MgScHfFe [No. 99], (110) surface, 6.5 Å film by DFT (r2SCAN) (remark: doubtful) -> average DOS within approximately ±0.2 eV of the Fermi level 0.858 states/eV per atom